r²SCAN predicts that ordered Hf0.5Zr0.5Zn in Fm-3m, #225 has a volume of 18.0 Å³ per atom.